{"compound": "CaPt5 intermetallic", "space_group": "P6/mmm, #191", "method": "WC", "N(E) within ~0.2 eV of EF [states/eV per atom]": 0.597}
{"compound": "CdCu intermetallic", "space_group": "P-6m2, #187", "system": "using the AuCu cell parameters", "method": "r²SCAN", "N(E) within ~0.2 eV of EF [states/eV per atom]": 0.286, "mean Fermi speed [10⁵ m/s]": 12.25}
{"compound": "delafossite PdCoO2", "space_group": "R-3m", "method": "LDA", "N(E) within ~0.2 eV of EF [states/eV per atom]": 0.196, "mean Fermi speed [10⁵ m/s]": 4.479}
{"compound": "LaAgIn5 intermetallic", "space_group": "P4/mmm, #123", "method": "PBEsol", "N(E) within ~0.2 eV of EF [states/eV per atom]": 0.459, "shear modulus (VRH average) [GPa]": 23.52, "Hill Young's modulus EH [GPa]": 62.40, "elastic modulus C11 [GPa]": 97.34, "elastic modulus C12 [GPa]": 28.42, "elastic modulus C13 [GPa]": 50.00}
{"compound": "manganese aluminum germanide (Mn2AlGe)", "space_group": "I4mm, #107", "system": "-1% uniaxial strain parallel to [110]", "method": "r2SCAN+rVV10", "remark": "doubtful: the average over energy may be far from the value at the Fermi level itself, and can even change the other way", "N(E) within ~0.2 eV of EF [states/eV per atom]": 0.577}
{"compound": "InAlPb2", "space_group": "P4/mmm", "method": "HSE06", "remark": "doubtful: it relaxed to a cell whose proportions differ from the given one's by over 8%", "N(E) within ~0.2 eV of EF [states/eV per atom]": 0.461, "mean Fermi speed [10⁵ m/s]": 9.958}
{"compound": "lithium silver germanide (LiAg2Ge)", "space_group": "Fm-3m, #225", "method": "PBEsol", "N(E) within ~0.2 eV of EF [states/eV per atom]": 0.242, "mean Fermi speed [10⁵ m/s]": 10.42, "shear modulus (VRH average) [GPa]": 27.10, "Hill Young's modulus EH [GPa]": 73.10, "elastic modulus C11 [GPa]": 91.93, "elastic modulus C12 [GPa]": 74.76}
{"compound": "ScNb4Cu", "space_group": "P4/mmm", "system": "on the lattice of ScZr4Cu", "method": "PBEsol", "N(E) within ~0.2 eV of EF [states/eV per atom]": 1.660, "Drude plasma energy ħω_p averaged over directions [eV]": 4.051, "ħω_p,ab [eV]": 4.312, "ħω_p,c [eV]": 3.471, "ρ0λ averaged over transport directions [10⁻¹⁶ Ω m²]": 9.127, "ρλ perpendicular to the c-axis [10⁻¹⁶ Ω m²]": 7.836}
{"compound": "niobium carbide (Nb2C)", "space_group": "P-31m, #162", "system": "using the W2C cell parameters", "method": "LDA", "N(E) within ~0.2 eV of EF [states/eV per atom]": 0.484}
{"compound": "Li2AgIn intermetallic", "space_group": "F-43m, #216", "method": "HSE06", "N(E) within ~0.2 eV of EF [states/eV per atom]": 0.288, "mean Fermi speed [10⁵ m/s]": 11.71}
{"compound": "Mg2InN", "space_group": "R-3m", "method": "SCAN+rVV10", "N(E) within ~0.2 eV of EF [states/eV per atom]": 0.234, "mean Fermi speed [10⁵ m/s]": 6.595}
{"compound": "zirconium copper arsenide (Zr2CuAs4)", "space_group": "P-4m2, #115", "method": "HSE06", "N(E) within ~0.2 eV of EF [states/eV per atom]": 0.163, "shear modulus (VRH average) [GPa]": 64.09, "Hill Young's modulus EH [GPa]": 161.7, "elastic modulus C11 [GPa]": 214.5, "elastic modulus C12 [GPa]": 90.43, "elastic modulus C13 [GPa]": 75.42}
{"compound": "Nb5C2N3", "space_group": "P-6m2, #187", "method": "r²SCAN", "N(E) within ~0.2 eV of EF [states/eV per atom]": 0.424}
{"compound": "ZrPd2Cu", "space_group": "I4/mmm", "system": "on the lattice of ZrPd2Au", "method": "HISS", "N(E) within ~0.2 eV of EF [states/eV per atom]": 0.351, "mean Fermi speed [10⁵ m/s]": 6.004}
{"compound": "MgNb2Ni3 intermetallic", "space_group": "P4/mmm, #123", "system": "-0.8% isotropic strain within the (001) plane", "method": "LDA", "N(E) within ~0.2 eV of EF [states/eV per atom]": 0.680}
{"compound": "Mn2InGa intermetallic", "space_group": "P4/mmm, #123", "system": "using the Ti2InGa cell parameters", "method": "HISS", "N(E) within ~0.2 eV of EF [states/eV per atom]": 0.280, "DOS spin polarization near EF [%]": -11.93, "largest on-site spin moment [Bohr magnetons]": 4.384}